First-principles data

[PBEsol on HSE06 geometries] beta-Si3N4 (space group P63/m), Ag interstitial, q = -2, S = 1/2, approximate Cs symmetry (remark: this charge is never the stable one): net spin magnetization summed over all Ag sites = 0.14 electrons, net spin magnetization summed over all N sites = 0.37 electrons, net spin magnetization summed over all Si sites = 0.49 electrons